DFT results

| Crystal | Symmetry | Method | Lowest Γ-point phonon frequency excluding acoustic modes (imaginary reported as negative) [cm-1] |
|---|---|---|---|
| orthorhombic Cu$_{2}$CaGeS$_{4}$ | I222, orthorhombic | DFT (r2SCAN) | 64.49 |
| MgPt5As | P4/mmm | hybrid DFT (HSE06) | 75.08 |